First-principles data

| Formula | Symmetry | System | Method | Remark | Result |
|---|---|---|---|---|---|
| Pt2SnNbS8 | C2/m, #12 | neutral S monovacancy (site 3 of 4), 24 atoms per supercell, pure elements as reference | DFT-LDA | doubtful: it includes the strain energy of another functional's geometry | formation energy 2.46 eV |
| α-diplatinum silicide | - | Hf on the Pt site, 1-in-16 replacement | DFT (PBEsol) | doubtful | substitution energy 1.00 eV |
| LaYCo2 | Amm2 | (010) surface, 8.0 Å film | HSE06 hybrid DFT | - | calculated band gap 0.00 eV |
| W2V(001) slab | I4/mmm, #139 | t_film = 18.5 Å | DFT (PBEsol) | - | surface energy 4.53 J/m2 |
| Mo3TaTi2(110) slab | P4mm, #99 | t_film = 6.7 Å | HSE06 hybrid DFT | - | work function 4.67 eV |
| AgAu | Pmma, #51 | - | AM05 | - | calculated band gap 0.00 eV |
| HfTe2 | R-3m | - | rev-vdW-DF2 | - | density of states within about 0.2 eV of the Fermi level 0.279 states/eV per atom; mean Fermi velocity 4.924 10⁵ m/s |
| Ni2Se3(0001) slab | R-3c, #167 | t_film = 5.2 Å | HSE06 hybrid DFT | - | calculated band gap 0.00 eV |
| RuCoCaP2 | F222, #22 | - | PET-OMat-S (machine-learned potential) | - | volume 15.3 Å³/atom |
| LaCuO3 | P21/c | - | HSE06 hybrid DFT | - | shortest distance between two atoms 1.799 Å |
| NbYN2(100) slab | Pnma, #62 | t_film = 14.0 Å | AM05 | - | work function 3.29 eV |
| NbTa2TiC4 | P4mm, #99 | - | r2SCAN meta-GGA | - | density of states within about 0.4 eV of the Fermi level 0.307 states/eV per atom |
| Ca2Cu4SiGe | P-3m1 | (10-10) surface, 10.6 Å film | r2SCAN-L | doubtful: it includes the strain energy of another functional's geometry | surface energy 1.26 J/m2 |
| NbTiSi | Ima2, #46 | - | TPSS | doubtful: it includes the strain energy of another functional's geometry | energy of mixing from Ti2Si and Nb2Si in the I4/mcm structure -24.70 meV/atom |
| BiAgBaTe3 | P21/m, #11 | - | HSE06 hybrid DFT | - | calculated widest gap near the Fermi level 1.259 eV; calculated gap between filled and empty levels 1.259 eV |
| Ni5Rh3 | I-4m2, #119 | neutral Rh monovacancy (next to 10 Ni and 2 Rh), 32-atom simulation cell | DFT (PBEsol) | - | density of states within about 0.4 eV of the Fermi level 1.646 states/eV per atom; spin polarisation near the Fermi level -22.50 %; net spin moment of the cell 16.49 μB; largest spin moment on one atom 0.721 μB |